Simulation summary

LDA predicts that MnPd9Au2 intermetallic (space group P4/mmm, No. 123) (remark: doubtful) has a spin polarisation of the electronic states near the Fermi level of 6.61 %.

r²SCAN predicts that the (110) face of NbMoPd4 intermetallic (space group Pmmm, No. 47) (9.0 Å film) has a mean nearest-neighbour (NN) spacing of 2.652 Å, a film thickness (nucleus to nucleus) of 6.922 Å and a smallest interatomic separation of 2.347 Å.

HSE06 gives the (10-10) face of SrMg2Ag2Sn2 intermetallic (space group R-3m, No. 166) (5.4 Å film) a theoretical energy band gap of 0.00 eV.

r²SCAN gives a neutral Al interstitial in La2ScAlO6 (space group R3) (30-atom cell) a maximum host-atom displacement Δr_max of 0.922 Å.

HSE06 predicts that the (11-20) face of Co3Zn intermetallic (space group R-3m, No. 166) (3.8 Å film) has a density of states within about 0.2 eV of the Fermi energy of 0.161 states/eV per atom, a spin polarisation of the electronic states near the Fermi level of 15.89 % and a largest atomic spin magnetic moment of 2.141 μ_B.

r²SCAN predicts that the (110) surface of Sr5MgIn4 (space group P4/mmm) (5.7 Å film) has a work function φ of 2.64 eV.

HISS gives β-Ti3Au (space group Pm-3n) a density of states within about 0.4 eV of the Fermi energy of 0.624 states/eV per atom.

HSE06 predicts that the (110) surface of AuCu (space group Pm-3m) (10.8 Å film) (remark: doubtful: it includes the strain energy of another functional's geometry) has a surface formation energy of 1.02 J/m².

PET-MAD-S 1.6+D3(BJ) (machine-learned potential) predicts that the (110) face of NaBaHgBi intermetallic (space group F-43m, No. 216) (8.5 Å film) has a surface formation energy of 0.49 J/m².

HSE06 gives a neutral missing O atom (site 1 of 3) in CaNb2O6 (calcium niobium oxide) (space group C2/m, No. 12) (36-atom cell) a theoretical widest DOS gap near the Fermi level EF of 3.773 eV and a theoretical HOMO-LUMO energy gap ΔEHL of 1.471 eV.

r²SCAN gives a Ta-for-Ti substitution in ordered Hf0.6Ti0.4C (space group C2/m, No. 12) (1 in 6) a ΔE_sub of -0.14 eV.

PBEsol predicts that a neutral missing Co atom (site 1 of 5) in Co7Ni5 intermetallic (space group Pmm2, No. 25) (36-atom cell) has a density of states within about 0.4 eV of the Fermi energy of 1.168 states/eV per atom, a spin polarisation of the electronic states near the Fermi level of -62.50 %, a net spin magnetisation per cell of 42.72 μ_B and a largest atomic spin magnetic moment of 1.746 μ_B.

Stillinger-Weber (force field) gives the (010) face of Cd2HgZn2S5 (cadmium mercury zinc sulfide) (space group Cm, No. 8) (7.9 Å film) a surface formation energy of 0.95 J/m².

r2SCAN+D3(BJ) predicts that Nb substituting for Ti in 1T-TiSe2 (space group P-3m1) (1 in 9) has a density of states within about 0.4 eV of the Fermi energy of 0.351 states/eV per atom.

PBEsol gives Na3LaCl6 (sodium lanthanum chloride) (space group R-3, No. 148) an average volume per atom of 28.1 Å^3/atom.

vdW-DF-cx gives a N-for-O substitution in CaOF (space group C2/m, No. 12) (12.5% N) a net spin magnetisation per cell of 1 μ_B and a largest atomic spin magnetic moment of 0.638 μ_B.

MS0 gives a neutral missing Hf atom (site 3 of 3) in Hf3Zr2VN6 (hafnium zirconium vanadium nitride) (space group P4mm, No. 99) (48-atom cell) (remark: not the ground state) a density of states within about 0.4 eV of the Fermi energy of 0.284 states/eV per atom, a spin polarisation of the electronic states near the Fermi level of 21.84 % and a largest atomic spin magnetic moment of 2.125 μ_B.

PET-OMAD-S (machine-learned potential) gives MgCd3ZnS3Se2 (space group Cm, No. 8) an average volume per atom of 24.4 Å^3/atom.

PBEsol predicts that an In-for-Ga substitution in BaAu2GaGe (barium gold gallium germanide) (space group I-4m2, No. 119) (11.1% In) has a density of states within about 0.4 eV of the Fermi energy of 0.475 states/eV per atom.

PBEsol predicts that MnFeCoNi intermetallic (space group I-4m2, No. 119) has an average volume per atom of 10.4 Å^3/atom.

HISS gives the (010) face of Ba2AuCu intermetallic (space group Amm2, No. 38) (9.1 Å film) (remark: doubtful: it includes the strain energy of another functional's geometry) a surface formation energy of 0.51 J/m².

HSE06 predicts that a slab cut parallel to the (010) plane of Cs2HOCl (about 9 Å thick (on the ordered crystal's own axes), with Tl for the outermost Cs) has an ionisation energy of 5.43 eV.

r²SCAN gives the (110) face of CuAsO4 (space group I4_1md, No. 109) (6.7 Å film) an E_vac − E_CBM of 7.54 eV.

EV93 predicts that Ag2PdCoF6 (silver palladium cobalt fluoride) (space group P-1, No. 2) has a largest atomic spin magnetic moment of 2.723 μ_B.